Simulation summary

Within r²SCAN+rVV10, Y4AlTeSe2 (space group P2/m) is found to have a G of 38.4 GPa, a modulus of elasticity of 96.9 GPa, a Poisson's coefficient ν of 0.26, a D_calc of 5.34 g/cc, a hydrostatic bulk modulus of 68.0 GPa and an A^U of 1.7.
Within r2SCAN meta-GGA, SrNi₂Ga₂ (space group Fddd) is found to have a Ni quadrupolar coupling magnitude of 5.82 MHz, a highest nuclear quadrupole resonance frequency of nickel of 2.98 MHz, a main component Vzz of the EFG tensor at Ga of 10.7 ×10²¹ V/m², a gallium electric field gradient (EFG) asymmetry parameter of 0.44, a Ga quadrupolar coupling magnitude of 44.1 MHz and a highest nuclear quadrupole resonance frequency of gallium of 22.7 MHz.
Within r2SCAN meta-GGA, Y6Co2Te (space group Immm) is found to have a V/N of 26.0 Å^3/atom.
Pr₂OCl₃ (space group C2/m) was studied in r²SCAN+rVV10 shifted to the HSE06 gap, where its n(589 nm) at 4° from the a axis equals 1.89, its nb(589 nm) equals 2.91 and its refractive index (589 nm, nearly ⊥ ab plane) equals 2.94.